Ba2AgNi3F12 in C2/m by r2SCAN+U → formation energy -2.72 eV per atom
BaMg2Cl6 in P-31m by DFT-HSE06 → computed band gap 6.95 eV
InV2O5 in Cmcm by DFT-HSE06 → sizes of the largest moments within atomic spheres (V) 1.16 μB
Pd3VTe4 in R3m by r2SCAN+rVV10 → field gradient Vzz (Pd) -5.46 ×10²¹ V/m², field gradient's asymmetry (Pd) 0.92, quadrupole coupling size (Pd) 87.1 MHz, highest NQR line (Pd) 23.4 MHz, field gradient Vzz (V) -3.60 ×10²¹ V/m², field gradient's asymmetry (V) 0.00
Ca5Sn in Cmmm by DFT-r2SCAN → permittivity at 633 nm (ε1) -3.3, permittivity at 633 nm (ε2) 11
Zr2Te in C2/m by r2SCAN+rVV10 → mean Bader basin volume (Zr) 20.1 Å³, mean Bader basin volume (Te) 34.3 Å³
Sr2Pd7Al12 in P-6 by DFT-r2SCAN → wavelength (dip in reflectance) 480 nm, reflectance (dip in reflectance) 47 %
BaAl2O4 in P6322 by DFT-r2SCAN → shear modulus 39.9 GPa, Young's modulus 105 GPa, Poisson ratio 0.31, density 4.06 g/cm³, hydrostatic bulk modulus 93.1 GPa, universal anisotropy index 0.75; vs experiment: BaAl2O4 (P63): density 3.99 g/cm³